First-principles data

crystal & space group & system & method & remark & result \\
\hline
Al$_{4}$Pd$_{3}$Y$_{2}$Mg & P$\bar{4}$m2 & Va$_\text{Pd}^{0}$ center (8-fold site), 40-atom cell & LAK & - & DOS within ~0.4 eV of E$_{F}$ 0.534 states/eV per atom \\
Ag2Ga2STe3 & C2 & neutral S-on-Te antisite (site 1 of 2), 32-atom cell, from the pure elements & DFT (PBEsol) & - & E$_{form}$ -0.3 eV \\
TlVF$_{2}$ & - & thin film exposing the (11$\bar{2}$0) face, about 10 Å thick (on the ordered crystal's own axes) & DFT (PBEsol) & - & workfunction 3.2 eV \\
BiTiSe$_{2}$ (11$\bar{2}$0) & P$\bar{6}$m2 & 5.2 Å film & PBEsol+DMFT & - & largest long-lived d-shell local moment in the paramagnetic state 0.164 μB; instantaneous d-shell moment (maximum over sites) 1.527 μB; quasiparticle mass renormalization 1.200 \\
Nb$_{4}$AsP$_{3}$ & Pm & Va$_\text{Nb}^{0}$ center (site 6 of 8), 32-atom cell & DFT (r2SCAN) & - & mean outward relaxation of the nearest neighbours around the defect -0.017 Å; largest atomic shift in the host crystal 0.130 Å \\
MnFe2Al & F-43m & neutral Al-on-Mn antisite, 32-atom cell & DFT (PBEsol) & doubtful & DOS within ~0.4 eV of E$_{F}$ 0.853 states/eV per atom; spin polarisation near the Fermi level 12.93 %; M$_{tot}$ per cell 19.92 μB; largest local spin magnetic moment μ$_{spin}$ 2.155 μB \\
Rh$_{2}$Cr$_{2}$C & - & thin film exposing the (10$\bar{1}$1) face, about 9 Å thick (on the ordered crystal's own axes), with Fe for the outermost Cr & DFT (PBEsol) & - & calculated VBM–CBM gap 0.0 eV \\
NbWO4 & I41md & neutral W-on-Nb antisite, 36-atom cell & DFT (PBEsol) & - & DOS within ~0.4 eV of E$_{F}$ 0.321 states/eV per atom \\
BaSb$_{2}$B$_{2}$O$_{7}$ & R32 & - & DD-RSH-CAM & - & calculated VBM–CBM gap 4.5 eV \\
BiScO$_{3}$ (100) & Pnma & 11.7 Å film & r2SCAN+D3(BJ) & - & electron affinity χ 3.0 eV \\
AlTi$_{4}$ (100) & Imma & 8.8 Å film & DFT (r2SCAN) & - & calculated VBM–CBM gap 0.0 eV \\
Cu$_{3}$AsSe$_{4}$ & Pmn2$_{1}$ & - & r2SCAN+D3(BJ)-ATM & - & DOS within ~0.4 eV of E$_{F}$ 0.300 states/eV per atom \\
K$_{2}$Rb$_{3}$CsAs$_{2}$ & P3m1 & Ge$_\text{As}$ center (next to 1 Cs, 3 K and 7 Rb), 1 in 8 & DFT (r2SCAN) & - & lattice parameter a 5.937 Å; c-axis lattice parameter 11.11 Å; ⟨d$_{NN}$⟩ (dopant site, 11-fold coordination) 3.784 Å; relative change in volume per atom 1.561 % \\
Al$_{5}$Cu$_{2}$Ag$_{3}$ & Cm & - & hybrid DFT (HSE06) & - & DOS within ~0.4 eV of E$_{F}$ 0.212 states/eV per atom \\
TiHfS$_{2}$Se$_{2}$ & Pm & Va$_\text{S}^{0}$ center (next to 1 Hf and 2 Ti), 24-atom cell & r2SCAN+D3(BJ) & - & mean outward relaxation of the nearest neighbours around the defect 0.376 Å; largest atomic shift in the host crystal 0.398 Å \\
Ba3Hf2ZrP6 & C2/m & - & PET-OMat-S (machine-learned potential) & - & v$_{t}$ (polycrystal) 2.757 km/s; elastic Debye temperature θ$_{D}$ 312.2 K \\